With DFT-PBE, we obtain for a sheet of GdLaBr6 (on the lattice of GdYBr6) a maximum site-projected spin moment of 6.767 μ_B.